Simulation summary

Calculations on As3PTe6 (space group Cm) with HSE06+D3(BJ) yield a m_e* of 0.14 mₑ.
Calculations on orthorhombic ordered Ba0.75Ca0.25S (space group Cmmm, #65) with r2SCAN meta-GGA (remark: doubtful) yield a m_e* of 0.45 mₑ.
With r2SCAN+D3(BJ)-ATM, we obtain for rhombohedral GeBiTe3 (space group R-3, #148) a m_e* of 0.12 mₑ.
Calculations on monoclinic Cu4Zn2Si2SeS7 (space group Pm, #6) with DFT (PBEsol) yield a m_e* of 0.20 mₑ.
Calculations on monoclinic Ca4PBr5 (space group C2/m, #12) with HSE06 hybrid DFT yield a m_e* of 0.54 mₑ.
Calculations on orthorhombic AgAuCuVTe4 (space group P222, #16) with r2SCAN meta-GGA (remark: doubtful) yield a m_e* of 1.56 mₑ.
Calculations on TaS2H (space group R3m) with MS-PBEl (remark: doubtful) yield a m_e* of 0.64 mₑ.
Calculations on tetragonal Na2ZnSiTe4 (space group I-4, #82) with DFT-LDA yield a m_e* of 1.19 mₑ.
Calculations on CaAl2Te4 (space group I422) with TASK yield a m_e* of 0.33 mₑ.
With r2SCAN meta-GGA, we obtain for monoclinic Mg4GeSe4S (space group Cm, #8) a m_e* of 0.15 mₑ.
Calculations on monoclinic BaPbZnO2Br2 (space group Cm, #8) with r2SCAN meta-GGA (remark: doubtful) yield a m_e* of 0.93 mₑ.
With r2SCAN meta-GGA, we obtain for rhombohedral Pb3MgSnS5 (space group R3m, #160) a m_e* of 0.28 mₑ.
With WC, we obtain for triclinic Sb3AsO4F4 (space group P1, #1) a m_e* of 0.86 mₑ.
Calculations on RaSe2 (space group C2/c) with LAK (remark: doubtful) yield a m_e* of 0.33 mₑ.
With r2SCAN+D3(BJ), we obtain for Y2H2ClI3 (space group P3m1) a m_e* of 1.00 mₑ.
With OFR2, we obtain for triclinic Ba2HfZrSi2O10 (space group P-1, #2) a m_e* of 1.09 mₑ.
Calculations on monoclinic Hf2ZrTiS8 (space group Pm, #6) with vdW-DF yield a m_e* of 0.73 mₑ.
Calculations on orthorhombic Ba2PbSrO4 (space group Cmmm, #65) with MS0 yield a m_e* of 0.58 mₑ.
With r2SCAN meta-GGA, we obtain for tetragonal Na2Cd2F4BrCl (space group I4mm, #107) a m_e* of 0.42 mₑ.
With SOGGA, we obtain for cubic Ba2YAsO6 (space group Fm-3m, #225) a m_e* of 0.52 mₑ.
With AK13, we obtain for tetragonal Cd2ZnS2Te (space group I-4m2, #119) a m_e* of 0.24 mₑ.
Calculations on rhombohedral HgIn4As4Se (space group R3m, #160) with HISS yield a m_e* of 0.04 mₑ.
With DFT (PBEsol), we obtain for rhombohedral ZnIn2SiO6 (space group R-3, #148) a m_e* of 0.23 mₑ.
Calculations on trigonal Cs2LiAlH6 (space group P-3m1, #164) with WC yield a m_e* of 0.43 mₑ.
With DFT (PBEsol), we obtain for monoclinic ZnAl2Se3S (space group Cm, #8) a m_e* of 0.23 mₑ.
Calculations on tetragonal CaGaInS4 (space group P4/nbm, #125) with LMBJ yield a m_e* of 0.46 mₑ.
With AM05+U, we obtain for triclinic AgHg2I5 (space group P1, #1) a m_e* of 0.37 mₑ.
Calculations on rhombohedral In3Ga3AlP7 (space group R3m, #160) with r2SCAN meta-GGA yield a m_e* of 0.13 mₑ.
With DFT (PBEsol), we obtain for trigonal Li2TaNbO4 (space group P-3m1, #164) (superlattice, 2/2 stacking) a m_e* of 2.30 mₑ.
Calculations on orthorhombic MgWO4 (magnesium tungstate) (space group Cmcm, #63) with TASK (remark: doubtful) yield a m_e* of 5.83 mₑ.
With r2SCAN meta-GGA, we obtain for monoclinic CsInSe (space group C2/m, #12) a m_e* of 0.61 mₑ.
Calculations on Cs3SO4F (space group P-43m) with MN15-L yield a m_e* of 0.51 mₑ.